First-principles data

tetragonal Tl3SeO4F (space group I4/mcm, #140), +1.2% uniaxial strain along [001] by HSE06@PBE => computed VBM–CBM gap 4.03 eV
PdNi4Cu4In3 (space group P3m1), at 3 GPa by HSE06 hybrid DFT => computed VBM–CBM gap 0.00 eV